First-principles data

Calculations on Ti on Ta's site in Ta2PdS6 (C2/m) with r2SCAN+rVV10 with HSE06 band edges yield an acceptor level (−/0) above Ev of 0.01 eV and an acceptor level (−/0) below Ec of 0.29 eV.
Calculations on Cl substituting for O in Ba₃Ti₂O₇ (Fmm2, orthorhombic) (site 8c at 0 0.19 0.51) with r2SCAN with HSE06 band edges yield a donor level (0/+) above Ev of 3.85 eV and a donor level (0/+) below Ec of 0.02 eV.
Calculations on a (111) slab of Ba₂SmOsO₆ (Fm3̄m, cubic) (top layer a half layer of Sm, then Ba, from the bulk band edges) with r²SCAN (remark: The ionisation energy lies outside the usual range, so it may be wrong; 4f levels left out) yield an ionization potential (IP) of 1.57 eV.
Calculations on a (111̄) slab of ordered Mg₀.₅Cd₀.₅Te₀.₇₅Se₀.₂₅ (C2, monoclinic) (top layer MgCdTeSe, then Mg, from the bulk band edges) with HSE06 yield an ionization potential (IP) of 5.95 eV.
Calculations on Al substituting for Be in ZnBeSi₂N₄ (I4̄, tetragonal) with HSE06 yield a donor level (0/+) above Ev of 4.71 eV and a donor level (0/+) below Ec of 0.07 eV.
With r2SCAN with HSE06 band edges, we obtain for S substituting for N in beta-SrCN₂ (in the growth that favours it most) a defect formation enthalpy with the Fermi energy at midgap of 3.56 eV.
Calculations on a (0001) slab of GdPdSb (P6₃mc, hexagonal) (top layer a half layer of Gd, then Pd) with r²SCAN yield an electron work function of 2.60 eV.
With HSE06, we obtain for a H interstitial defect paired with a Si vacancy in 3C-SiC (remark: v_Si–H_i can rearrange into a lower defect; v_Si can rearrange into a lower defect) a pair binding energy (> 0 is attractive) for V_Si⁻ + Hᵢ⁺ → (V_Si-Hᵢ)⁰ of 3.98 eV and a pair binding energy (> 0 is attractive) for V_Si⁰ + Hᵢ⁻ → (V_Si-Hᵢ)⁻ of 4.54 eV.
With HSE06, we obtain for Nb substituting for Zr paired with N substituting for O in m-ZrO₂ (remark: N_O–Nb_Zr(+5) may not be converged) a transition level (3+/5+) above Ev of 1.36 eV and a transition level (3+/5+) below Ec of 3.85 eV.
Calculations on a (010) slab of Na₂MnGeO₄ (Pc, monoclinic) (top layer NaMnO, then O, O and Ge, from the bulk band edges) with r2SCAN+U yield an electron affinity of 2.41 eV.
With r2SCAN with HSE06 band edges, we obtain for In₇GeIrO₈ (F4̄3m, cubic) a p-type doping limit above the VBM of 0.76 eV and a depth of the n-type pinning level below EC of -0.54 eV.
Calculations on Ge on Ga's site next to N on O's site in beta-Ga2O3 (C2/m) with HSE06 (remark: Ge_Ga–N_O(+5) is lower with its parts further apart; Ge_Ga–N_O(+5) may not be converged; shallow levels aren't counted) yield a maximum stable defect charge q of 5 e.
Calculations on F substituting for Se in BaSb₂Se₄ (P2₁/c, monoclinic) (site 4e at 0.23 0.16 0.57, in the growth that favours it most) with r2SCAN+rVV10 with HSE06 band edges yield a defect formation enthalpy with the Fermi energy at midgap of 1.19 eV.
Calculations on a disordered solid solution of (Sc₀.₁₂₅Gd₀.₈₇₅)₂O₃ (Ia3̄, cubic) with r²SCAN yield a ⟨dNN(Sc–O)⟩ of 2.18 Å and a ⟨dNN(Gd–O)⟩ of 2.32 Å.
With r²SCAN, we obtain for a (111) slab of Co₂₀Al₃B₆ (Fm3̄m, cubic) (top layer Co₆Al, then Co and, on the other side, top layer Co, then Al) an average surface energy of 2.29 J/m^2 and an average isotropic surface stress (positive = tensile) of 1.9 N/m.
With r2SCAN+rVV10 with HSE06 band edges, we obtain for S on the Mo site in 3R-MoSeS (in the growth that favours it most) a defect formation enthalpy with the Fermi energy at midgap of 3.67 eV.
With r2SCAN+rVV10, we obtain for a (110) slab of Ga₂SiTe (I4̄2d, tetragonal) (top layer Ga, then SiTe) a calculated Eg(surface) of 0.78 eV.
With DD-RSH-CAM, we obtain for the O self-interstitial in CdSO₄·H₂O (P2₁/c, monoclinic) a donor level (0/+) above Ev of 2.59 eV, a donor level (0/+) below Ec of 5.73 eV, an acceptor level (−/0) above Ev of 4.84 eV, an acceptor level (−/0) below Ec of 3.48 eV, a double acceptor level (2−/−) above Ev of 6.27 eV and a double acceptor level (2−/−) below Ec of 2.05 eV.
With HSE06, we obtain for In on Hf's site next to Sr on Hf's site in monoclinic HfO2 (P21/c) (remark: the host may rearrange around In_Hf–Sr_Hf(0); the host may rearrange around In_Hf–Sr_Hf(-1)) an acceptor level (−/0) above Ev of 0.73 eV and an acceptor level (−/0) below Ec of 4.96 eV.
With DD-RSH-CAM, we obtain for Mg substituting for In in CuAu-I ordered In₀.₅Ga₀.₅As an acceptor level (−/0) above Ev of 0.02 eV and an acceptor level (−/0) below Ec of 0.77 eV.
With r2SCAN+rVV10, we obtain for the (100) surface of Au3F8 (P21/c) (ending in F over F, F and Au) an outward displacement of the outermost F atoms relative to the slab centre of -0.03 Å.
With HSE06, we obtain for N substituting for Se in BaHgSe₂ (Pmc2₁, orthorhombic) (site 2b at 0.5 0.02 0.28) a double donor level (+/2+) above Ev of 0.39 eV, a double donor level (+/2+) below Ec of 1.17 eV, a transition level (−/+) above Ev of 0.89 eV and a transition level (−/+) below Ec of 0.67 eV.
With HSE06, we obtain for W substituting for Ta in T-YTaO₄ (I4₁/a, tetragonal) a donor level (0/+) above Ev of 4.00 eV, a donor level (0/+) below Ec of 2.06 eV, an acceptor level (−/0) above Ev of 4.68 eV and an acceptor level (−/0) below Ec of 1.38 eV.
With r2SCAN with HSE06 band edges, we obtain for Be on Si's site in Ag2BeSiSe4 (I-4) (in the growth that favours it most) (remark: further charges may be stable) a defect formation energy at the valence band maximum (q = +1) of 1.76 eV, a defect formation energy at the valence band maximum (q = 0) of 1.68 eV and a defect formation energy at the valence band maximum (q = -2) of 2.96 eV.